compound & system & theory & remark & result \\
\hline
low-density a-InGaZnO₄ model with ρ = 5.53 g·cm⁻³ & Zn atom (neighbours O at 1.93, 2.02 and 2.06 Å; H at 1.82 Å; nearest metal Ga at 3.10 Å; 1.82 Å from the defect) at an O vacancy holding one H (charge +1; as H on metal; the missing O was bonded to 1 In, 1 Ga and 1 Zn; nearest metals Zn at 1.9 Å, In at 2.1 Å, Ga at 2.7 Å, Zn at 3.4 Å and Zn at 3.4 Å) & HSE06 on r2SCAN geometries & such values missed their lab check; a learned potential made the glass; includes a lasting rearrangement of the glass & quadrupole coupling C_Q of ⁶⁷Zn -21.3 MHz; field-gradient asymmetry η 0.40 \\
α-cristobalite SiO₂ (101) with silanol number αOH = 4.9 nm⁻² (single silanols) & N atom (in C6H17HfN2Se; bonded to 2 C and Hf; one of 2 alike) of the adsorbed product of the step O-Hf(NEtMe)3* + H2Se → O-Hf(NEtMe)2(SeH)* + HNEtMe (earlier: Hf(NEtMe)4 binds at O-H and loses NEtMe as HNEtMe), adsorbed at an areal density of 0.61/nm² & r2SCAN ΔSCF on r2SCAN+rVV10 geometries & its lab check passed, but had no case like this; the product may have lower forms & core-level N 1s binding energy (from the vacuum level of the adsorbate-free surface, calibrated to one measured line) 402.76 eV \\